We ran TPSS on Ta₂Nb₂ZrMoN₆ in P6̄ and found that its density of electronic states g(E) within roughly 0.4 eV on either side of the Fermi level is 0.136 states/eV per atom.

When K₃Mo₂OBr₁₀ in I4/mmm is calculated with DFT-PBEsol (remark: doubtful), the density of electronic states g(E) within roughly 0.4 eV on either side of the Fermi level is 0.296 states/eV per atom and the spin polarisation near the Fermi level is 70.88 %.

When Sn₂S₂SeTe in P3m1 (P3m1 order with 40% unlike pairs) is calculated with PBEsol+D3, the density of electronic states g(E) within roughly 0.4 eV on either side of the Fermi level is 0.250 states/eV per atom.

When TiMoSe₄ in Pmma is calculated with LDA (VWN), the density of electronic states g(E) within roughly 0.4 eV on either side of the Fermi level is 0.622 states/eV per atom.

We ran AM05 on cubic VO (+3% biaxial strain in the (110) plane) and found that its density of electronic states g(E) within roughly 0.4 eV on either side of the Fermi level is 0.748 states/eV per atom and its largest local spin magnetic moment μ_spin is 1.651 Bohr magnetons.

We ran DFT (LDA) on Ag₂ZnSiH₈ in P3m1 and found that its density of electronic states g(E) within roughly 0.4 eV on either side of the Fermi level is 0.131 states/eV per atom.

We ran DFT (LDA) on MoIrSiGe in Pmm2 and found that its density of electronic states g(E) within roughly 0.4 eV on either side of the Fermi level is 0.546 states/eV per atom.

When cementite-type Cr₃C is calculated with DFT (r2SCAN), the density of electronic states g(E) within roughly 0.4 eV on either side of the Fermi level is 0.770 states/eV per atom.